We ran PBEsol+DMFT on As3 Fe3 Ta1 Ti2 in Amm2 and found that its calculated VBM–CBM gap is 0.00 eV.

We ran SOGGA on the Ce(Ta) defect in AlB2-type tantalum diboride in P6/mmm (with 25% cerium) and found that its density of states within about 0.4 eV of the Fermi energy is 0.398 states/eV per atom.

We ran HSE12s on the (100) facet of Pt1 Rh2 in Pnma (thickness t = 8.1 Å) (remark: doubtful: it includes the strain energy of another functional's geometry) and found that its surface energy is 2.32 J/m2.

When a 2D form of CdCl2-type nickel dioxide (4 layers thick) is calculated with HSE12, the conduction-band effective mass is 0.74 m₀.

We ran rVV10 on a 2D form of H2 S2 Se1 Th2 in R-3m (1-layer) and found that its hole effective mass (harmonic mean over directions) is 0.976 m₀.

We ran r2SCAN on the Te(Se) defect (6-fold site) in Nb3 Se4 in P6_3/m (substitution level 1/24) and found that its energy of substitution is 1.28 eV.

We ran HSE06 on the Cl(O) defect (4-fold site) in T′-lanthanum cuprate (substitution level 1/20) and found that its density of states within about 0.4 eV of the Fermi energy is 0.078 states/eV per atom.

We ran r2SCAN on the Br(Se) defect (site 1 of 2) in Ag1 Pd3 Se6 in R3 (substitution level 1/24) and found that its a-axis length is 6.549 Å, its unit cell dimension c is 17.04 Å, its mean distance between the dopant and its 4 nearest neighbours is 2.716 Å and its relative change in volume per atom is 0.647 %.